Calculated properties

Compound & Symmetry & System & Functional & Remark & Result \\
\hline
rutile (TiO$_{2}$) & - & biaxially strained by +1.5% in the (100) plane & PET-OMat-S (machine-learned potential) & - & strain-induced change in total energy 4.817 meV per atom; mean in-plane normal stress in the tension-positive convention 4.809 GPa \\
Ba2SrTi3O9 & P4/mmm & -4.5% uniaxial strain along [100] & rigid-ion Morse (force field) & - & average volume per atom 12 Å^3/atom \\
Zr$_{3}$GeO$_{8}$ & Pmmm & [010] axis strained uniaxially by +2% & LAK & - & hole effective mass (harmonic mean over directions) 2.217 m_0; strain-induced change in total energy 5.022 meV per atom; uniaxial stress (tension positive) 6.747 GPa \\
cubic CsPbBr$_{3}$ & Pm$\bar{3}$m & biaxially strained by +0.75% in the (001) plane & GW (G₀W₀@PBE) & - & calculated direct band gap 2.239 eV \\
KMgHBr$_{2}$ & Pmmm & - & DFT-PBEsol & - & lowest zone-centre optic mode frequency (negative when imaginary) 69.32 1/cm; mean electronic dielectric constant ε$_{∞}$ 3.400; directionally averaged long-wavelength refractive index 1.844 \\
Au3PTe4 & I-42m & - & DFT-PBEsol & - & electronic density of states near the Fermi level (within about 0.2 eV) 0.350 states/eV per atom \\
Ge$_{2}$SSe & - & sheet & SevenNet-0 (machine-learned potential) & doubtful: it relaxed to a cell whose proportions differ from the given one's by over 8% & mean in-plane stiffness (2D Young's modulus) 8.94 N/m \\
SrCd2S3 & Cmmm & - & DFT-PBEsol & - & electronic density of states near the Fermi level (within about 0.2 eV) 0.150 states/eV per atom \\
Ca$_{5}$TiMn$_{4}$O$_{15}$ & Pmm2 & - & DFT-r2SCAN & - & net spin moment 0.5 μB per atom \\
GaAlSb2 & Cm & -0.8% uniaxial strain along [001] & PBE0@PBE & - & calculated band gap 1.5 eV \\
Ba$_{2}$LaFe$_{3}$O$_{9}$ & P$\bar{3}$m1 & under 10 GPa & PET-OMat-S (machine-learned potential) & - & average volume per atom 12 Å^3/atom \\
CdCrSSe & R3m & - & PW91 & - & net spin moment 0.0 μB per atom \\
Cd$_{3}$BeS$_{2}$Se$_{2}$ & P3m1 & - & PBEsol+U & - & hole effective mass (harmonic mean over directions) 0.364 m_0 \\
HfZr$_{3}$O$_{8}$ & C222 & +3% biaxial (100) strain at constant perpendicular cell length & DFT (LDA) & - & lowest zone-centre optic mode frequency (negative when imaginary) 122.3 1/cm; mean electronic dielectric constant ε$_{∞}$ 4.407; directionally averaged long-wavelength refractive index 2.099 \\
Nb$_{2}$W$_{2}$S$_{4}$Te$_{3}$Se & - & sheet & DFT-PBEsol & - & electronic density of states near the Fermi level (within about 0.2 eV) 0.667 states/eV per atom \\
Li2CoRhO4 & C2/m & -1.5% biaxial strain in the (100) plane & HSE03 & doubtful: it includes the strain energy of another functional's geometry & strain-induced change in total energy -5.308 meV per atom \\